Simulation summary

Within r2SCAN+rVV10, the etch step (*N)2SiF2 + HCl(g) → (*N)SiClF2 + *NH (HCl breaking the Si-N back bond; once the site has reacted with 1 HF) on amorphous Si$_3$N$_4$ with 4.3 × 10¹⁴ F/cm² and 4.3 × 10¹⁴ NH/cm² (Si site with initial bond lengths Si-F 1.58, 1.58 Å and Si-N 1.72, 1.74 Å, breaking the 1.72 Å bond, 1.16 nm² cell) (remark: one patch of a glass that a learned potential made; one site of one small amorphous model; the surface is metastable, as it has a lower form) is found to have a ZPE correction to E$_a$ (adsorbed state → TS) of 0.03 eV, a zero-point energy correction to the TS energy with respect to the isolated reactants of 0.08 eV and a ΔZPE_ads (before reaction) of 0.05 eV.
Within r2SCAN+rVV10, the etch step H2O2(g) → H2O (near the surface, with no covalent bond to it) + O (on the site's own Si and its neighbour Si), with the surface's Si-Si (the named bond) parted (the first reaction of H2O2 near the Si-Si dimer bond of (*O)(*Si)(*SiH)SiH; O inserted in one of its back bonds) on Si(100)-(2×1), with one H on each dimer atom (1.18 nm² cell) is found to have a ΔZPE of activation from the adsorbed state of -0.05 eV, a ZPE correction to the transition-state energy (vs. separated reactants) of -0.01 eV, a zero-point vibrational energy correction to the adsorption energy before reaction of 0.05 eV and a ZPE correction to the reaction energy (separated reactants → product) of 0.05 eV.
Within r2SCAN+rVV10, the reaction N-H* + Hf(NEtMe)4 → N-Hf(NEtMe)3* + HNEtMe (first ligand exchange) on AlN(10$\bar{1}$0) with Al-NH$_2$ and N-H surface groups, one on each top Al and N atom (surface cell area 0.93 nm²) (remark: crowded by its periodic images) is found to have a zero-point vibrational energy (ZPVE) correction to the barrier height, measured from the adsorbed state of -0.12 eV and a ZPE correction to the transition state energy, referenced to the separated reactants of -0.09 eV.
Within r2SCAN+rVV10, the reaction SiH4(g) + Cl* → H* + SiH3Cl(g) (exchange with a surface group; the two bonds swap partners) at a surface Si atom on Cl-covered Si0.5Ge0.5(001)-2×1, strained to the lattice of Si (−2.0%) (2.36 nm² cell) (remark: one random arrangement of the alloy) is found to have a zero-point vibrational energy (ZPVE) correction to the barrier height, measured from the adsorbed state of 0.00 eV, a ZPE correction to the transition state energy, referenced to the separated reactants of 0.03 eV, a ΔE$_{ZPE}$ of adsorption, prior to reaction of 0.03 eV and a ZPE(separated products) − ZPE(separated reactants) of 0.03 eV.
Within r2SCAN+rVV10, the reaction In(CH3)2* → InCH3* + CH3* (decomposition of an adsorbed fragment; the group's CH3 moves to a surface Ga atom that is three or more bonds from its site, and its In atom bonds to a surface N atom that is two bonds from its site) at two bonded surface atoms (Ga-H and N-In(CH3)2) on otherwise unpassivated GaN(10$\bar{1}$0) surface (surface cell area 1.32 nm²) (remark: the surface rearranged as it relaxed) is found to have a zero-point correction to the activation barrier of -0.01 eV and a zero-point correction to ΔE$_{rxn}$ of 0.03 eV.
The etch step *HfF4 + HF(g) → *HfF4-F + H (on 1 O) (HF splitting its H-F bond) on non-crystalline HfO$_2$ with 6.7 F atoms per square nanometre (Hf site with initial d(Hf–O) = 1.96, 2.03, 2.03 Å and d(Hf–F) = 2.16, 2.18, 2.25, 2.43 Å, 1.19 nm² supercell) was studied in r2SCAN+rVV10 (remark: one patch of a glass that a learned potential made; one site of one small amorphous model; the saddle covers only a later part of the step; the surface is metastable, as it has a lower form), where its ΔZPE of activation from the adsorbed state equals 0.05 eV and its ZPE correction to the transition-state energy (vs. separated reactants) equals 0.11 eV.
Within r2SCAN+rVV10, the reaction F* + H* → HF(g) (recombinative desorption) at an atom of a step's edge and a top atom bonded to it (Si-F and C-H) on 4H-polytype SiC, (000$\bar{1}$) surface with bilayer steps, remaining dangling bonds terminated by H (surface cell area 2.62 nm²) (remark: the saddle may be that of another motion) is found to have a zero-point correction to the activation barrier of -0.08 eV.
Within r2SCAN+rVV10, the reaction H* + H* → H2(g) (recombinative desorption) with one atom from each of two neighbouring top atoms that aren't dimerised (GeH-H and GeH-H) on H-covered Ge(001)-2×1 (2.56 nm² cell) is found to have a zero-point correction to the activation barrier of -0.14 eV and a zero-point energy correction to the reaction energy to the separated products of -0.13 eV.
The etch step (*O)4Si + H2O(g) → (*O)3Si(OH) + *OH (H2O breaking the Si-O back bond) on bare α-quartz SiO2(0001), closed by siloxane bridges (1.44 nm² supercell) was studied in r2SCAN+rVV10, where its ZPE correction to E$_a$ (adsorbed state → TS) equals 0.02 eV, its zero-point energy correction to the TS energy with respect to the isolated reactants equals 0.06 eV, its ΔZPE_ads (before reaction) equals 0.04 eV and its zero-point energy correction to the reaction energy relative to the separated reactants equals 0.10 eV.
Within r2SCAN+rVV10, the reaction MoO2Cl2 → MoO2Cl* + Cl* (dissociative adsorption) on bare Ag(111) surface (surface cell area 1.15 nm²) (remark: the saddle may be that of another motion) is found to have a ZPE correction to E$_a$ (initial state of the path as reference) of -0.01 eV and a ZPE correction to the transition state energy, referenced to the separated reactants of -0.02 eV.
Within r2SCAN+rVV10, the reaction O-Zr(NMe2)3* + H2O → O-Zr(NMe2)2(OH)* + HNMe2 (co-reactant's ligand exchange; following O-H* + Zr(NMe2)4 → O-Zr(NMe2)3* + HNMe2; the grafted Zr is bonded to one O and one OH of the surface) on amorphous InGaZnO4 with 6.9 OH per nm² (1.16 nm² cell) (remark: one patch of a glass that a learned potential made) is found to have a zero-point vibrational energy (ZPVE) correction to the barrier height, measured from the adsorbed state of -0.12 eV, a ZPE correction to the transition state energy, referenced to the separated reactants of 0.00 eV, a ΔE$_{ZPE}$ of adsorption, prior to reaction of 0.11 eV and a ZPE(separated products) − ZPE(separated reactants) of 0.09 eV.
Within r2SCAN+rVV10, the reaction CCTBA → CO* + C11H10Co2O5* (dissociative adsorption) on bare Al$_2$O$_3$(0001) (α phase) (surface cell area 1.37 nm²) (remark: a more strongly bound state lies off this path) is found to have a zero-point vibrational energy (ZPVE) correction to the barrier height, measured from the adsorbed state of -0.07 eV and a ΔE$_{ZPE}$ of adsorption, prior to reaction of 0.01 eV.